Calculated properties

According to HISS+SOC, LiScS₂ (R3̄m) has a computed energy band gap of 3.3 eV.

At the GGA-PBEsol level, cubic perovskite TaLiO₃ shows an average electronic part of the relative permittivity of 5.298, a directionally averaged long-wavelength refractive index of 2.302 and a Δn (ne − no) of 0.000. In the lab, TaLiO3 (R3c) shows an electronic permittivity of 4.75 (single crystal, at 500 nm, along c, square of index near 500 nm, not long-wavelength limit), a refractive index of 2.18 and a size of the birefringence of 0.002 (stoichiometric composition).

According to r²SCAN, Mg3BN3 (P4/mmm) (+1% uniaxial strain along [001]) has a computed energy band gap of 0.7 eV.

According to r²SCAN, Al3GaO6 (Pc) has an a-axis lattice constant of 4.845 Å, a b lattice parameter of 4.978 Å, a c-axis length of 8.585 Å, a ρ of 4.781 g/cm3, a mean nearest-neighbour distance of 1.872 Å and a β (conventional cell) of 124.2 deg.